Formula	Case	Functional	Remark	Energy of the proposed path's top above the adsorbed reactant [eV]
H2* → 2 H* on Rh(111) with 2.5 nm⁻² of preadsorbed MeCp	slab cell with a surface area of 1.57 nm²	r2SCAN+rVV10//rev-vdW-DF2	the same calculation in rev-vdW-DF2 missed its lab check on clean surfaces' barriers; an adsorbed state may be short-lived; only a state on top of the layer, and a chemisorbed one may have been missed; it may split as it lands; no saddle, as the path falls straight to the products; the slab's lower magnetic state isn't used; the top lies below the separated reactants or products	-0.16
transfer of one oxygen atom from O3* to the surface, leaving O2*, on Ir(111) initially covered with 1.2 EtCp groups/nm²	slab cell with a surface area of 1.61 nm²	r2SCAN+rVV10//rev-vdW-DF2	the same calculation in rev-vdW-DF2 missed its lab check on clean surfaces' barriers; an adsorbed state may be short-lived; it may split as it lands; no saddle, as the path falls straight to the products	0.07